Calculated properties

Crystal, Case, Functional, Remark, Enthalpy at 298 K relative to the separated reactants [kJ/mol]
product complex of the gas-phase ligand exchange Pt(acac)2 + SiCl4 → Pt(acac)Cl + SiCl3OC(CH3)(CHC(CH3)(O)), singlet; acac: acetylacetonate, PBE0-D3(BJ)//ωB97X-D3(BJ), not checked against measurements, -24.1
the reactant complex of the gas-phase protolysis Ti(N(CH3)2)3Cp + CH3OH → Ti(N(CH3)2)2(CH3O)Cp + HN(CH3)2, singlet, PW6B95-D3(BJ)//ωB97X-D3(BJ), not checked against measurements, -28.7
post-reaction complex of the abstraction Al(CH3)2Cl + O → Al(CH2)(CH3)Cl + OH in the gas phase, triplet, r²SCAN-D4//ωB97X-D3(BJ), not checked against measurements, -264.3
gas-phase TiH2Cl2···AlH3 adduct formed prior to ligand exchange to TiH3Cl and AlH2Cl, singlet, ωB97M-V//ωB97X-D3(BJ), not checked against measurements, -147.1
ligand-exchange intermediate for MoOF4(g) + Al(C2H5)3(g) → MoO(C2H5)F3(g) + Al(C2H5)2F(g), "singlet, with both the old and the new bonds", r²SCAN-D4//ωB97X-D3(BJ) (ωB97X-V for some structures), not checked against measurements, -76.5
product complex of the gas-phase protolysis Ru(CH2CHCH2)2(cod) + HCl → Ru(CH2CHCH2)(cod)Cl + CH3CHCH2, "singlet; cod: 1,5-cyclooctadiene", PBE0-D3(BJ)//ωB97X-D3(BJ), not checked against measurements, -67.2
reactant complex of the gas-phase protolysis Ti(N(CH3)2)2Cl2 + N2H4 → Ti(N(CH3)2)(NH2NH)Cl2 + HN(CH3)2, singlet, PBE0-D3(BJ)//ωB97X-D3(BJ), not checked against measurements, -60.4
an intermediate of the gas-phase ligand exchange Mo(CH2CHCH2)4 + AlCl3 → Mo(CH2CHCH2)3Cl + Al(CH2CHCH2)Cl2, "singlet, with both the old and the new bonds", PBE0-D3(BJ)//ωB97X-D3(BJ), not checked against measurements, -35.1
pre-reaction complex of the gas-phase insertion SnCl2 + SiHCl → Sn(SiHCl2)Cl, singlet, r²SCAN-D4//ωB97X-D3(BJ), not checked against measurements, -127.1
product complex of the gas-phase protolysis Ir(EtCp)(CO)2 + HCl → IrCl(CO)2 + EtCpH, singlet; EtCpH: 1-ethylcyclopentadiene, ωB97M-V//ωB97X-D3(BJ), not checked against measurements, -27.4
intermediate of the gas-phase ligand exchange Co(Me-amd)2 + SiH2Cl2 → Co(Me-amd)Cl + SiH2ClN(C(CH3)(NCH3))(CH3), "quartet, with both the old and the new bonds; Me-amd: N,N'-dimethylacetamidinate", ωB97M-V//ωB97X-D3(BJ), not checked against measurements, -43.5
intermediate of the gas-phase ligand exchange Cu(hfac)(vtms) + BH3 → CuH(vtms) + BH2OC(CF3)(CHC(CF3)(O)), "singlet, with both the old and the new bonds; hfac: hexafluoroacetylacetonate, vtms: vinyltrimethylsilane, SiC5H12", ωB97M-V//ωB97X-D3(BJ), not checked against measurements, -81.4
product complex for the gas-phase abstraction reaction ReCl5 + SiCl3 → ReCl4 + SiCl4, quartet, PW6B95-D3(BJ)//ωB97X-D3(BJ) (ωB97X-V for some structures), not checked against measurements; strong spin-orbit coupling is left out, -217.7
product complex of the gas-phase protolysis Ru(acac)3 + HI → Ru(acac)2I + Hacac, "doublet; Hacac: acetylacetone (enol), acac: acetylacetonate", r²SCAN-D4//ωB97X-D3(BJ), not checked against measurements, -52.1
ligand-exchange intermediate for TaH(CH3)3Cl(g) + BH3(g) → TaH2(CH3)3(g) + BH2Cl(g), "singlet, with both the old and the new bonds", r²SCAN-D4//ωB97X-D3(BJ), not checked against measurements, -92.1
the reactant complex of the gas-phase protolysis Al(CH3CH(CH3)O)(CH3)2 + CH3SH → Al(CH3S)(CH3)2 + CH3CH(CH3)OH, singlet, ωB97M-V//ωB97X-D3(BJ), not checked against measurements, -56.0
the product complex of the gas-phase abstraction Si(CH3)3(N(CH3)2) + O → Si(CH3)3(N(CH2)(CH3)) + OH, triplet, PW6B95-D3(BJ)//ωB97X-D3(BJ), not checked against measurements, -80.7
gas-phase AlH(CH3)2···BBr3 adduct formed prior to ligand exchange to AlH(CH3)Br and BBr2CH3, singlet, ωB97M-V//ωB97X-D3(BJ), not checked against measurements, -128.1
reactant complex of the gas-phase oxidative addition TaHCp2 + Cl2 → TaHCp2Cl2, triplet, PBE0-D3(BJ)//ωB97X-D3(BJ), not checked against measurements; strong spin-orbit coupling is left out, -8.8
complex of AlH(CH3)2 with atomic fluorine that precedes the gas-phase abstraction yielding AlH(CH2)(CH3) and HF, doublet, ωB97M-V//ωB97X-D3(BJ), not checked against measurements, -344.0
an intermediate of the gas-phase ligand exchange Zr(CH3)2F2 + Al(CH3)3 → Zr(CH3)3F + Al(CH3)2F, "singlet, with both the old and the new bonds", PW6B95-D3(BJ)//ωB97X-D3(BJ), not checked against measurements, -84.2
WOCl4···CH3SH precursor complex on the gas-phase protolysis pathway to WO(CH3S)Cl3 + HCl, singlet, PW6B95-D3(BJ)//ωB97X-D3(BJ), not checked against measurements, -58.5
the product complex of the gas-phase ligand exchange Co(CH2CHCH2)(CO)3 + SiH2I2 → CoI(CO)3 + SiH2ICH2CHCH2, singlet, r²SCAN-D4//ωB97X-D3(BJ), not checked against measurements, -13.1
ligand-exchange intermediate for CuI(g) + AlH(CH3)2(g) → CuH(g) + Al(CH3)2I(g), "singlet, with both the old and the new bonds", PBE0-D3(BJ)//ωB97X-D3(BJ), not checked against measurements, -168.7